Simulation summary

## BaCaMgMoO6 (space group #216)
GGA-PBEsol results
remark: doubtful: the cell and its end members may not have kept one structure
E_mix (ref. Ba2MgMoO6 and Ca2MgMoO6, both Fm-3m): 14.94 meV atom⁻¹